| Compound | Symmetry | System | Functional | Energy relative to the unstrained cell [meV/atom] | Shear stress [GPa] |
|---|---|---|---|---|---|
| tetragonal MgLa2Zn3 | P4/mmm, tetragonal | +1.5% shear strain between [110] and [001] | SevenNet-0 (machine-learned potential) | 0.288 | 0.233 |